Simulation summary

When Sc2TaNbO8 (C222, orthorhombic) is calculated with DFT-PBE (remark: doubtful: it includes the strain energy of another functional's geometry), the energy of mixing from ScTaO4 and ScNbO4 in the I-4m2 structure is 0.342 meV/atom.